1. MeSH adsorbed on amorphous Al2O3 with 7.2 OH per nm², coverage 0.90 × 10¹⁴ cm⁻², molecular state: rev-vdW-DF2//r2SCAN+rVV10 (remark: not checked against measurements; one small patch, and a learned potential made the glass; the surface is metastable, as it has a lower form) adsorption energy (negative if bound) -0.73 eV
2. SiCl3F on Ni-terminated δ-Ni2Si(100), indexed with b < a < c: r2SCAN+rVV10//rev-vdW-DF2 (remark: the same calculation in rev-vdW-DF2 missed its lab check) adsorption energy (negative if bound) -1.09 eV, formation energy (against HF(g), SiH4(g), HCl(g) and H2(g)) -4.95 eV
3. MoO2Cl2 adsorbed on bare W(110), coverage 0.88 per nm², intact: rev-vdW-DF2 (remark: the same calculation in r2SCAN+rVV10 missed its lab check; partly dissociated, with a bond stretched by over 18%; at best metastable, as a reacted form is lower in r2SCAN+rVV10) adsorption energy (negative if bound) -4.60 eV
4. Ru(CO)4 on the (0001) surface of ruthenium precovered with 3.9 hydrogen atoms per nm², supercell area of 1.02 nm²: r2SCAN+rVV10//rev-vdW-DF2 (remark: the same calculation in rev-vdW-DF2 missed its lab check on clean surfaces; a ligand is bound by another atom than usual; an adsorbed state may be short-lived; the search may have missed a lower arrangement of the layer) adsorption energy (negative if bound) -4.73 eV
5. H2O2 on p(2×1)-O/Mo(110), 0.5 ML O in threefold hollows, coverage 0.89 × 10¹⁴ cm⁻², molecular state: rev-vdW-DF2 (remark: not checked against measurements; at best metastable, as a reacted form is lower in r2SCAN+rVV10) adsorption energy (negative if bound) -0.81 eV
6. atomic Cl adsorbed on bare α-quartz SiO2(0001), closed by siloxane bridges, adsorbate surface density 0.70 × 10¹⁸ m⁻²: HSE06-D3//r2SCAN+rVV10 (remark: not checked against measurements) adsorption energy (negative if bound) -0.19 eV, adsorption energy (against half a free Cl2 molecule) 1.13 eV
7. O2 adsorbed on an aluminum-terminated γ-TiAl(110) slab: optB88-vdW//rev-vdW-DF2 (remark: the same calculation in rev-vdW-DF2 missed its lab check; a stray imaginary mode, so a lower structure may lie near; some starts fell apart, so it may be short-lived) adsorption energy (negative if bound) -2.17 eV, formation energy (against H2O(g) and H2(g)) 2.60 eV
8. adsorbed SiF3CH3 on Si-terminated NiSi2(111): r2SCAN+rVV10//rev-vdW-DF2 (remark: the same calculation in rev-vdW-DF2 missed its lab check) adsorption energy (negative if bound) -0.30 eV, formation energy (against CH4(g), SiH4(g), HF(g) and H2(g)) -4.42 eV
9. TiCl4 adsorbed on bare tetragonal SrTiO3(001) with TiO2 termination, coverage 0.83 × 10¹⁴ cm⁻², molecular state: rev-vdW-DF2//r2SCAN+rVV10 (remark: not checked against measurements; partly dissociated, with a bond stretched by over 18%; the real surface's reconstruction is left out; at best metastable, as a reacted form is lower in r2SCAN+rVV10; a bond of the surface opens) adsorption energy (negative if bound) -2.74 eV
10. HfCl4 adsorption on AlN(10-10) bearing Al–OH and N–H terminations, one per top atom, coverage 1.08 × 10¹⁴ cm⁻², molecular state: ωB97M-V//r2SCAN+rVV10 (remark: not checked against measurements; the surface is metastable, as it has a lower form) adsorption energy (negative if bound) -2.60 eV
11. benzotriazole adsorbed on TiN(111), with a full layer of NH in the places of the next N, coverage 1.08 per nm², intact: vdW-DF2 (remark: not checked against measurements; an idealized termination) adsorption energy (negative if bound) -0.60 eV
12. BuSH adsorbed on amorphous Si2N2O with 1.7 NH2, 3.4 OH and 3.4 NH per nm², coverage 0.85 per nm², intact: ωB97M-V//r2SCAN+rVV10 (remark: not checked against measurements; one small patch, and a learned potential made the glass; the surface is metastable, as it has a lower form) adsorption energy (negative if bound) -0.72 eV
13. Al(N(CH3)2)Cl2 adsorbed on Al/Sc-terminated Al3Sc(111): rev-vdW-DF2 (remark: this method missed its lab check) adsorption energy (negative if bound) -2.03 eV, formation energy (against Al(s), CH4(g), NH3(g), HCl(g) and H2(g)) -2.57 eV
14. AlCl3(ads) on Si0.5Ge0.5(100)-(2×1)-H, with two H per dimer, one on each atom, coverage 0.82 × 10¹⁴ cm⁻², molecular state: HSE06-D3//r2SCAN+rVV10 (remark: not checked against measurements; one random arrangement of the alloy; counts from the monomer, though the vapour can be largely dimers) adsorption energy (negative if bound) -0.99 eV
15. SiHI3 adsorbed on Si-terminated CoSi2(111): rev-vdW-DF2 (remark: this method missed its lab check) adsorption energy (negative if bound) -0.67 eV, formation energy (against HI(g), SiH4(g) and H2(g)) -2.68 eV
16. SiH(NMe2)3 adsorbed on amorphous Si3N4 with 4.3 NH2 and 4.3 NH per nm², coverage 0.86 per nm², intact: r2SCAN+rVV10 (remark: not checked against measurements; one small patch, and a learned potential made the glass; the surface is metastable, as it has a lower form) adsorption energy (negative if bound) -0.79 eV
17. HF adsorbed on fluorinated rutile GeO2(110), with 5.6 terminal F and 5.6 bridging F per nm², coverage 0.93 per nm², intact: ωB97M-V//r2SCAN+rVV10 (remark: not checked against measurements; depends on the slab's thickness) adsorption energy (negative if bound) -0.31 eV
18. SiCl3N(C(CH3)(NCH3))(CH3) adsorbed on Ni/Si-terminated NiSi(111): r2SCAN+rVV10//rev-vdW-DF2 (remark: the same calculation in rev-vdW-DF2 missed its lab check; a lower, chelated state may have been missed) adsorption energy (negative if bound) -1.48 eV, formation energy (against CH4(g), NH3(g), SiH4(g), HCl(g) and H2(g)) 0.45 eV
19. InCp adsorbed on hydroxylated wurtzite ZnO(0001), with 5.6 bridging OH per nm², coverage 0.92 × 10¹⁴ cm⁻², molecular state: RPBE-D3//r2SCAN+rVV10 (remark: not checked against measurements; partly dissociated, with a bond stretched by over 18%; the slab has an unscreened polarization field; a bond of the surface opens) adsorption energy (negative if bound) -1.28 eV
20. Si(nPr)Cl3 adsorbed on amorphous HfO2 with 6.7 OH per nm², coverage 0.84 × 10¹⁴ cm⁻², molecular state: r2SCAN+rVV10 (remark: not checked against measurements; one small patch, and a learned potential made the glass; at best metastable, as a reacted form is lower in r2SCAN+rVV10) adsorption energy (negative if bound) -0.93 eV
21. H2O adsorbed on H-terminated Si(110), with one H on each top Si atom, coverage 0.80 × 10¹⁴ cm⁻², molecular state: RPA@PBEsol//r2SCAN+rVV10 (remark: not checked against measurements) adsorption energy (negative if bound) -0.07 eV
22. MoOCl3* on Si-terminated tetragonal MoSi2(112) with O* preadsorbed at 12.1 nm⁻², supercell area of 1.24 nm²: RPBE//rev-vdW-DF2 (remark: the same calculation in rev-vdW-DF2 missed its lab check on clean surfaces; the surface itself rearranges; it may split as it lands; the layer has a lower arrangement that the search missed; may include a further rebuilding of the surface) adsorption energy (negative if bound) 0.39 eV
23. O2 on unpassivated, bare Rh(111), coverage 1.01 × 10¹⁴ cm⁻², molecular state: RPBE (remark: the same calculation in r2SCAN+rVV10 missed its lab check) adsorption energy (negative if bound) -0.98 eV
24. MgCp2 adsorbed on bare RuAl(110), coverage 1.00 per nm², intact: vdW-DF2 (remark: the same calculation in r2SCAN+rVV10 missed its lab check; partly dissociated, with a bond stretched by over 18%; at best metastable, as a reacted form is lower in r2SCAN+rVV10) adsorption energy (negative if bound) -0.48 eV
25. benzotriazole adsorbed on diamond(100)-(2×1), with one H on each dimer atom, coverage 0.99 × 10¹⁴ cm⁻², molecular state: rev-vdW-DF2//r2SCAN+rVV10 (remark: not checked against measurements) adsorption energy (negative if bound) -0.51 eV
26. N2 adsorbed on a freestanding MoS2 monolayer with one S vacancy per 16 top-layer S sites, coverage 0.72 × 10¹⁴ cm⁻², molecular state: r2SCAN+rVV10 (remark: not checked against measurements) adsorption energy (negative if bound) -0.14 eV
27. RuO4 on 1 ML H-capped 4H-SiC(0001) (one H atop each top Si), coverage 1.02 × 10¹⁴ cm⁻², molecular state: HSE06-D3//r2SCAN+rVV10 (remark: not checked against measurements; at best metastable, as a reacted form is lower in r2SCAN+rVV10) adsorption energy (negative if bound) -0.40 eV
28. NH3 on rutile SnO2(110) with a fluorinated surface of 4.7 terminal and 4.7 bridging F per nm², coverage 0.78 × 10¹⁴ cm⁻², molecular state: ωB97M-V//r2SCAN+rVV10 (remark: not checked against measurements; depends on the slab's thickness) adsorption energy (negative if bound) -1.21 eV